Computed values

1. Al2PAs [R3m], +3% uniaxial strain along [0001], other dimensions held: PBE average electron effective mass 0.33 m0
2. GaAlP2 [P-4m2]: optB88-vdW average electron effective mass 0.19 m0
3. ordered ZnS0.6Se0.4 [Cm], +3% uniaxial strain parallel to [001]: LDA average electron effective mass 0.12 m0
4. rhombohedral perovskite KNbO3, +2% biaxial strain parallel to (0001): LDA average electron effective mass 0.64 m0
5. orthorhombic P2Si [Pbam], strained +3% in shear between [010] and [001]: r²SCAN+D3(BJ) average electron effective mass 0.32 m0
6. CdPbSe2 [P3m1]: TASK average electron effective mass 0.41 m0
7. ordered Hf0.5Zr0.5Cl4 [P2]: PBE+D3(BJ) (remark: doubtful) average electron effective mass 6.51 m0
8. ordered Mg0.4Cd0.6O [Imm2], in the Mg2Zn3O5 lattice: PBEsol average electron effective mass 0.21 m0
9. Al4MgO8Zn [F-43m]: PBE average electron effective mass 0.36 m0
10. N5Nb3 [Cmcm], ε = +3.6% along [100], all other strain components zero: PBE average electron effective mass 0.42 m0
11. HfGe2SiO8 [C2]: PBEsol average electron effective mass 0.58 m0
12. HfGeO4 [P4/nbm]: r2SCAN average electron effective mass 1.03 m0
13. Se8SnTi3 [P-4]: LDA average electron effective mass 0.44 m0
14. Nb2O10TaV [Pm], pressurized to 1.5 GPa: PBE average electron effective mass 1.38 m0
15. HfS6SnZr [P3m1], +2% biaxial strain parallel to (0001): PBE+D3(BJ) average electron effective mass 0.60 m0
16. C2SiTi [P3m1]: PBE average electron effective mass 0.88 m0